{"compound": "AgCu2AsSe3S", "space_group": "Cm", "method": "DFT (PBEsol)", "formation energy from the elements [eV atom⁻¹]": -0.12}
{"compound": "tetragonal SrZrO3", "space_group": "I4/mcm", "method": "HSE06 hybrid DFT", "formation energy from the elements [eV atom⁻¹]": -3.46, "experiment": "SrZrO3 (Pnma): formation enthalpy -3.6634 eV/atom (298 K)"}
{"compound": "tantalum silver oxide (Ta2AgO6)", "space_group": "P-1", "method": "r2SCAN meta-GGA", "remark": "doubtful: it includes the strain energy of another functional's geometry", "formation energy from the elements [eV atom⁻¹]": -2.40}
{"compound": "Mo3S2Se2Te2", "space_group": "P3m1", "method": "HSE06+D3(BJ)", "remark": "doubtful: it includes the strain energy of another functional's geometry", "formation energy from the elements [eV atom⁻¹]": -0.63}
{"compound": "magnesium gold tin sulfide (MgAu2SnS4)", "space_group": "I-42m", "method": "r2SCAN meta-GGA", "formation energy from the elements [eV atom⁻¹]": -0.48}
{"compound": "15R-zinc(II) sulfide", "space_group": "R3m", "method": "rVV10", "formation energy from the elements [eV atom⁻¹]": -0.92, "experiment": "ZnS (zinc blende, F-43m): formation enthalpy -49.2 kcal/mol (298 K)"}
{"compound": "åkermanite (dicalcium magnesium disilicate)", "method": "DFT-LDA", "formation energy from the elements [eV atom⁻¹]": -3.43, "experiment": "formation enthalpy -3865.6 kJ/mol (akermanite, 298 K, calorimetry)"}
{"compound": "NaAu2As", "space_group": "Cmcm", "method": "PET-MAD-S 1.6+D3(BJ) (machine-learned potential)", "formation energy from the elements [eV atom⁻¹]": -0.29}
{"compound": "Sr4N2FI", "space_group": "R-3m", "method": "HSE06 hybrid DFT", "formation energy from the elements [eV atom⁻¹]": -1.53}
{"compound": "intermetallic Ni2PdSn4", "space_group": "R-3m", "method": "optPBE-vdW", "formation energy from the elements [eV atom⁻¹]": -0.26}
{"compound": "intermetallic V2Ni3Zn", "space_group": "P4/mmm", "method": "DFT (PBEsol)", "formation energy from the elements [eV atom⁻¹]": -0.23}
{"compound": "titanium cobalt arsenide (TiCo5As)", "space_group": "P4/mmm", "method": "DFT (PBEsol)", "formation energy from the elements [eV atom⁻¹]": -0.18}
{"compound": "niobium gallium carbide (Nb5Ga2C3)", "space_group": "R-3m", "method": "PET-OMat-S (machine-learned potential)", "formation energy from the elements [eV atom⁻¹]": -0.55}
{"compound": "intermetallic Pt2CuAl4", "space_group": "C2/m", "method": "HSE06 hybrid DFT", "formation energy from the elements [eV atom⁻¹]": -0.72}
{"compound": "BaSiN2O8", "space_group": "C2/m", "method": "r2SCAN meta-GGA", "formation energy from the elements [eV atom⁻¹]": -1.12}
{"compound": "intermetallic MoNi3", "space_group": "R-3m", "method": "HSE06 hybrid DFT", "formation energy from the elements [eV atom⁻¹]": 0.17}
{"compound": "rubidium lanthanum arsenide (RbLaAs)", "space_group": "Imm2", "method": "PET-OMat-S (machine-learned potential)", "formation energy from the elements [eV atom⁻¹]": -0.45}
{"compound": "titanium platinum sulfide (TiPtS4)", "space_group": "P-3m1", "method": "r2SCAN+rVV10", "remark": "doubtful: it includes the strain energy of another functional's geometry", "formation energy from the elements [eV atom⁻¹]": -1.03}
{"compound": "intermetallic Nb3WPt8", "space_group": "Immm", "method": "SevenNet-l3i5 (machine-learned potential)", "formation energy from the elements [eV atom⁻¹]": -0.59}
{"compound": "ZrGeW2Si2", "space_group": "Amm2", "method": "PET-OMAD-S (machine-learned potential)", "formation energy from the elements [eV atom⁻¹]": -0.03}
{"compound": "intermetallic TiW2Mo4Al", "space_group": "R-3m", "system": "R-3m order with 50% unlike pairs", "method": "PET-OMat-S (machine-learned potential)", "formation energy from the elements [eV atom⁻¹]": -0.06}
{"compound": "Gd3Si2", "space_group": "P4/mbm", "method": "HSE06 hybrid DFT", "formation energy from the elements [eV atom⁻¹]": -0.73}
{"compound": "Cr3Ti4C2N5", "space_group": "R3m", "method": "r2SCAN meta-GGA", "formation energy from the elements [eV atom⁻¹]": -1.20}
{"compound": "SnHfS2Te2", "space_group": "P-3m1", "method": "HSE06+D3(BJ)", "remark": "doubtful: it includes the strain energy of another functional's geometry", "formation energy from the elements [eV atom⁻¹]": -0.75}